## Na2Pt2In (space group P-3m1), (0001) surface
RPBE results
remark: on (0001), C next to Pt, O to In and Na
activation barrier E_a for dissociating gaseous CO₂ on the surface, calculated with the RPBE functional: 0.52 eV
RPBE activation energy for CO₂* dissociation: 1.57 eV
CO₂ dissociation TS energy (RPBE): 0.52 eV
RPBE energy of CO₂ fragments coadsorbed on neighboring sites: 0.41 eV

## Pt₅ScSi (001) (space group P4/mmm)
RPBE results
remark: on (001), nearest to Pt and Si
activation barrier E_a for dissociating gaseous CO₂ on the surface, calculated with the RPBE functional: 0.68 eV
CO₂ dissociation TS energy (RPBE): 0.68 eV
RPBE energy of CO₂ fragments coadsorbed on neighboring sites: 0.16 eV

## chalcopyrite-type zinc tin antimonide (110)
RPBE results
remark: on (110), C next to Sn, O to Sb
activation barrier E_a for dissociating gaseous CO₂ on the surface, calculated with the RPBE functional: 1.89 eV

## ordered Pd₂In₀.₅Al₀.₅ (120) (space group Pmn2₁)
RPBE results
remark: on (120), C next to Pd, O to Al and Pd
activation barrier E_a for dissociating gaseous CO₂ on the surface, calculated with the RPBE functional: 0.80 eV
CO₂ dissociation TS energy (RPBE): 0.80 eV